First-principles data

At the r2SCAN level, LaScS3 [Cmcm, #63] shows a density of 4.171 g/cc, an average nearest-neighbor distance of 2.627 angstrom, an a-axis length of 3.866 angstrom, a b-axis length of 12.32 angstrom, a c-axis lattice parameter of 9.366 angstrom and a ⟨d⟩ from the Sc site to its 6 NNs of 2.588 angstrom. At the SevenNet-0 (machine-learned potential) level, W3Ir [Pm-3n, #223] shows a heat of formation of -0.21 eV atom⁻¹. At the PBEsol level, OsBiSb [Pmn21, #31] shows a heat of formation of 0.18 eV atom⁻¹. According to PET-OMat-S (machine-learned potential), InGeTe2 [R-3m] (+0.5% uniaxial strain along [1-100]) (remark: without LO-TO splitting) has a highest Γ-point phonon frequency of 153 cm-1. According to PBEsol, Ta2Ti3VC3 [P3m1] (remark: without LO-TO splitting) has a highest Γ-point phonon frequency of 668 cm-1. According to LDA, Hf2ZrTiN4 [Pmmm] has a DOS within ~0.2 eV of EF of 0.363 states/eV per atom. According to r2SCAN, TiMoZn4 [P4/mmm, #123] has a product of resistivity and electron mean free path along the c direction of 39.74 10⁻¹⁶ Ω m². At the r2SCAN level, Li2Zn2AsP [Cm] (+2.4% uniaxial strain along [100]) shows a static k value of 20.7. At the rev-vdW-DF2 level, FePd2Cu [P4/mmm, #123] (+1.5% uniaxial strain along [001]) shows a theoretical bandgap energy of 0.00 eV. According to r2SCAN, ordered Ta0.5Nb2.5Fe [I4/mmm, #139] has a C13 of 131.8 GPa, a C33 of 250.7 GPa, a C44 of 58.91 GPa, a max. atomic spin moment ms of 2.073 μ_B, a VRH Poisson's ratio of 0.353 and a longitudinal sound speed in the polycrystalline material of 5.087 km/s. According to r2SCAN, ZrNbMoP3 [R3] has a density of 6.339 g/cc, an average nearest-neighbor distance of 2.534 angstrom, an a-axis length of 5.821 angstrom, a c-axis lattice parameter of 9.988 angstrom and a ⟨d⟩ from the Zr site to its 6 NNs of 2.581 angstrom. At the SOGGA level, CuAlSe2 [P42/m, #84] (+1.5% biaxial strain in the (001) plane) shows an energy relative to the unstrained structure of 0.964 meV/atom and a mean in-plane stress σ∥ (positive = tensile) of 0.484 GPa. At the r2SCAN level, ordered Ga2.5Al0.5P2Bi [Pmm2, #25] (on the lattice of Ga5AlP4Sb2) shows an average nearest-neighbor distance of 2.411 angstrom and a ⟨d⟩ from the Bi site to its 4 NNs of 2.625 angstrom. At the r2SCAN+SOC level, Ag2Pt5Cu [I4/mmm] shows a heat of formation of 0.00 eV atom⁻¹. According to PBEsol, B5P2AsSb2 [R3m] (remark: doubtful: the gap is so narrow that the bands may be inverted) has an average electron effective mass of 0.35 mₑ. According to r2SCAN, Fe5CoAl3Si3 [Imm2, #44] has an atomic volume of 10.7 A^3/atom. At the r2SCAN level, PbSi3CGe3 [Amm2, #38] (+2.25% biaxial strain in the (010) plane) shows a DOS within ~0.2 eV of EF of 0.246 states/eV per atom, an energy relative to the unstrained structure of 5.845 meV/atom and a mean in-plane stress σ∥ (positive = tensile) of 2.255 GPa. According to r2SCAN, BaSr2CoSi2O8 [P-3m1, #164] has a net magnetic moment μ of 0.21 μB per atom. According to PBEsol, TlCdAsCl6 [P312, #149] has a heat of formation of -0.93 eV atom⁻¹. At the SOGGA11 level, CaRuAl2 [P4/mmm, #123] shows a ΘD (elastic) of 433.2 K. According to optB86b-vdW, IrPt7 [Fm-3m] has a DOS within ~0.2 eV of EF of 1.751 states/eV per atom. According to PBEsol, Mg2Cd [C2/c, #15] has an atomic volume of 21.1 A^3/atom. At the PET-OMat-S (machine-learned potential) level, La2PtGa [P4/mmm] (remark: without LO-TO splitting) shows a highest Γ-point phonon frequency of 114 cm-1. According to r2SCAN, Pb6CdS7 [I4/mmm, #139] has a theoretical bandgap energy of 1.02 eV.